{"compound": "gallium titanium oxide (GaTi3O8)", "space_group": "C2/m", "method": "r2SCAN+U", "bulk modulus B0 [GPa]": 212}
{"compound": "intermetallic Sm5NiBi2", "space_group": "Pbam", "method": "DFT (r2SCAN)", "remark": "4f moments left out; the magnetic order is undecided", "magnetic moment per atom [Bohr magnetons per atom]": 0.00}
{"compound": "zinc beryllium telluride (Zn2BeTe3)", "space_group": "Cc", "system": "(010) slab, slab: large", "method": "the study of adsorption in HSE06+D4 (starting from r2SCAN+rVV10's structures)", "ΔE_ads(H2O) at the HSE06-D4 level [eV]": -1.15}
{"compound": "As1 Mo8 Si15", "space_group": "P4mm", "method": "DFT-LDA", "shear elastic modulus [GPa]": 182, "modulus of elasticity [GPa]": 429}
{"compound": "Mo3 O12 Sb2", "space_group": "Pbcn", "system": "(101) slab", "method": "DFT (r2SCAN)", "surface energy γ [J/m²]": 0.23}
{"compound": "Ba2 Cu2 O2 Te2 Zn1", "space_group": "Cmce", "method": "HSEsol", "V/N [A^3/atom]": 20.3}
{"compound": "thorium cobalt silicide (ThCoSi3)", "space_group": "I4mm", "method": "DFT (r2SCAN)", "density ρ [g/cm3]": 7.63, "energy above the convex hull of competing phases [meV per atom]": -19, "cohesion energy [eV atom⁻¹]": 5.57, "N(EF) [per eV per atom]": 0.31}
{"compound": "yttrium molybdenum oxide (Y3MoO6)", "space_group": "R-3", "method": "r2SCAN+U", "ΔEf [eV atom⁻¹]": -3.47}
{"compound": "scandium zirconium nitride (Sc3ZrN4)", "space_group": "I4/mmm", "method": "DFT (r2SCAN)", "bulk modulus B0 [GPa]": 228}
{"compound": "As2 Mg2 O7", "space_group": "P2_1/c", "method": "DFT (r2SCAN)", "density ρ [g/cm3]": 3.99, "energy above the convex hull of competing phases [meV per atom]": 7, "cohesion energy [eV atom⁻¹]": 4.68, "measured": "As2 Mg2 O7 (thortveitite type, C2/m): density 4.004 g/cm³ (X-ray density)"}
{"compound": "cesium praseodymium oxide (CsPrO2)", "space_group": "P6_3/mmc", "method": "the study of doping limits (r2SCAN, against HSE06's band edges)", "lowest Fermi level attainable by p-type doping, referenced to the VBM [eV]": 0.74, "upper limit of the Fermi level under n-type doping, measured down from the CBM [eV]": 0.45}
{"compound": "yttrium protactinium arsenide (YPaAs2)", "space_group": "P4/nmm", "method": "DFT (r2SCAN)", "density ρ [g/cm3]": 8.00, "energy above the convex hull of competing phases [meV per atom]": 14, "cohesion energy [eV atom⁻¹]": 5.56, "N(EF) [per eV per atom]": 0.63}